{"compound": "Al4 Co1 Pt1 Ru2", "space_group": "Cmmm", "method": "r2SCAN", "near-Fermi-level density of states (DOS, window half-width ≈ 0.4 eV) [states/eV per atom]": 0.382, "near-E_F spin polarization [%]": -3.47, "largest local spin magnetic moment μ_spin [μ_B]": 0.896}
{"compound": "Au3 In1 Zr4", "space_group": "P4/mmm", "method": "r2SCAN", "near-Fermi-level density of states (DOS, window half-width ≈ 0.4 eV) [states/eV per atom]": 0.932}
{"compound": "C8 Si7 W1", "space_group": "Pm", "system": "substitutional Ge on the C site (GeC) (site 2 of 8), on 1 of 16 sublattice sites", "method": "OFR2", "near-Fermi-level density of states (DOS, window half-width ≈ 0.4 eV) [states/eV per atom]": 0.173}
{"compound": "NbAu2", "space_group": "P6/mmm", "system": "Pt substituting for Au, 5.56% Pt", "method": "AM05", "near-Fermi-level density of states (DOS, window half-width ≈ 0.4 eV) [states/eV per atom]": 0.341}
{"compound": "Al3 Ga4 In1 La2", "space_group": "P-4m2", "method": "PBEsol", "remark": "doubtful: it relaxed to a cell whose proportions differ from the given one's by over 8%", "near-Fermi-level density of states (DOS, window half-width ≈ 0.4 eV) [states/eV per atom]": 0.475}
{"compound": "Ni3 Pt5", "space_group": "P4/mmm", "system": "substitutional Cu on the Ni site (CuNi) (site 2 of 2), 16.7% Cu doping", "method": "r2SCAN", "near-Fermi-level density of states (DOS, window half-width ≈ 0.4 eV) [states/eV per atom]": 0.888, "near-E_F spin polarization [%]": -44.58, "total spin moment m_s of the cell [μ_B]": 8.204, "largest local spin magnetic moment μ_spin [μ_B]": 1.073}
{"compound": "Cu9 Ni3 Y1", "space_group": "P-1", "method": "HSE06", "near-Fermi-level density of states (DOS, window half-width ≈ 0.4 eV) [states/eV per atom]": 0.328}
{"compound": "Cu2 La2 O5", "space_group": "Pbam", "system": "substitutional Y on the La site (YLa), on 1 of 8 sublattice sites", "method": "AM05", "near-Fermi-level density of states (DOS, window half-width ≈ 0.4 eV) [states/eV per atom]": 0.251}
{"compound": "As1 Pt5 Sc1", "space_group": "P4/mmm", "method": "LDA", "remark": "doubtful: the average over energy may be far from the value at the Fermi level itself, and can even change the other way", "near-Fermi-level density of states (DOS, window half-width ≈ 0.4 eV) [states/eV per atom]": 0.264}
{"compound": "Hf1 Ni4 P2", "space_group": "P42/mnm", "method": "AM05", "near-Fermi-level density of states (DOS, window half-width ≈ 0.4 eV) [states/eV per atom]": 0.674}
{"compound": "Ag2 K1", "space_group": "P63/mmc", "method": "r2SCAN", "near-Fermi-level density of states (DOS, window half-width ≈ 0.4 eV) [states/eV per atom]": 0.259}
{"compound": "Ca1 Sc1 Se2", "space_group": "P4/mmm", "system": "substitutional Hf on the Ca site (HfCa), on 1 of 8 sublattice sites", "method": "PBEsol", "near-Fermi-level density of states (DOS, window half-width ≈ 0.4 eV) [states/eV per atom]": 0.413}